DFT results

r²SCAN predicts that Al at the Σ9 (111)/(-1-15)[1-10] asymmetric tilt grain boundary in fcc Cu (substituting for Cu 3.2 Å from the boundary plane, one solute atom per 1.00 nm²) (remark: this method missed its lab check) has a dopant or impurity segregation energy, bulk Cu substitutional site as zero (negative if trapped) of -0.03 eV.